Calculated properties

With ωB97X-D3(BJ), we obtain for the vapor-phase conversion of Rh(CH$_{2}$CHCH$_{2}$)(CO) into RhH(CH$_{2}$CHCH$_{2}$)Br(CO) via HBr oxidative addition a d(Br–H) of the broken bond in the product of 2.98 angstrom, a product Mayer bond order for the broken bromine–hydrogen bond of 0.02, a product Rh-Br bond length (bond formed by the reaction) of 2.45 angstrom, a Mayer bond order of the product's new rhodium–bromine bond of 0.83, a product Rh-H bond length (bond formed by the reaction) of 1.49 angstrom and a Mayer bond order of the product's new rhodium–hydrogen bond of 0.93.
With ωB97X-D3(BJ), we obtain for the transition state of the gas-phase oxidative addition PtCl2(CO) + HBr → PtHBrCl2(CO) (singlet path) a d(Br–H) of the breaking bond of 2.00 angstrom, a Mayer bond order (MBO) of the Br–H bond being broken of 0.31, an interatomic distance R(Pt-Br) of the incipient bond of 2.40 angstrom, a Mayer bond order of the developing platinum–bromine bond of 0.74, an interatomic distance R(Pt-H) of the incipient bond of 1.57 angstrom and a Mayer bond order of the developing platinum–hydrogen bond of 0.70.